{"formula": "an O vacancy near the interface of SiO2 on relaxed Si0.25Ge0.75(001)", "case": "2.9 Å into the amorphous SiO2 from interface 2, at a site bonded to 2 Si", "xc": "r2SCAN", "remark": "one site in one model; one charge is only metastable; the same calculation in HSE06 missed its lab check", "energy of the +2/+1 transition level relative to the valence-band edge of Si0.25Ge0.75 [eV]": -0.59, "energy of the +2/0 transition level relative to the valence-band edge of Si0.25Ge0.75 [eV]": -1.90, "energy of the +1/0 transition level relative to the valence-band edge of Si0.25Ge0.75 [eV]": -3.20}